At the DD-RSH-CAM level, A-type Y2O3 (P-3m1) shows a calculated largest gap near EF of 7.124 eV and a calculated energy separation between the highest filled and lowest empty states of 7.124 eV. Experimentally, Y2O3 (cubic, Ia-3) has a band gap of 5.6 eV.

According to HSE12, BaHOCl (0 1 0) (Pnma, #62) (7.1 Å film) has a CBM depth below vacuum of 0.83 eV.

At the DFT-PBEsol level, WGa₂SbO₈ (Cmmm, #65) (remark: doubtful: two programs disagree under PBEsol) shows a density of states within about 0.4 eV of the Fermi energy of 0.114 states/eV per atom.

According to DFT-PBEsol, Ti₄RuFe₃ (1 1 0) (P4/mmm, #123) (4.2 Å film) has a work function Φ of 4.38 eV.

According to HISS, Co₂Sn₃ (0001) (P6₃/mmc, #194) (6.3 Å film) has a calculated electronic band gap of 0.00 eV.

According to DFT (LDA), Cu₂ZnSiS₃Te (Cm, #8) has an orientationally averaged effective hole mass (harmonic average) of 0.707 mₑ.

According to DFT-HSE06, Fe substituting for Ir in MgScIrNi (F-43m) (1 in 8) (remark: doubtful: it includes the strain energy of another functional's geometry) has a substitution energy of 3.39 eV.

At the DFT-PBEsol level, SrTl3 (Pm-3m) shows a density of states within about 0.2 eV of the Fermi energy of 0.602 states/eV per atom and a mean magnitude of the group velocity on the Fermi surface of 8.482 10⁵ m/s.